Simulation summary

crystal, symmetry, system, theory, result
CoMn3N, R3m, -, DFT (LDA), magnetic moment 0.0 μB per atom
CSi7, R3, +1.6% (0001) biaxial strain, DFT (r2SCAN), density of states within about 0.2 eV of the Fermi level 0.100 states/eV per atom
Mg6PSn, Amm2, -, DFT (PBEsol), volume 22 Å³ per atom
Ge2HfO8Si, Pm, "(001) plane strained biaxially by +1.6%, remaining dimensions unchanged", DFT (PBEsol), "energy relative to the unstrained cell 8.570 meV/atom; mean in-plane stress, positive in tension 8.502 GPa"
CHf3N4Nb2, R-3m, -, PET-OMAD-S (machine-learned potential), formation energy -1.5 eV per atom
MgZn5O6, Cm, -1.5% biaxial strain in the (001) plane, MACE-MPA-0+D3(BJ) (machine-learned potential), volume 12 Å³ per atom
BGaNP, Cm, -, TPSS, density of states within about 0.2 eV of the Fermi level 0.136 states/eV per atom
ordered Sn0.5Ge0.5S, -, "two-dimensional (2D) nanosheet, uniaxially strained in-plane by +0.75%, normal to a shortest lattice vector", rev-vdW-DF2, ionization energy 5.0 eV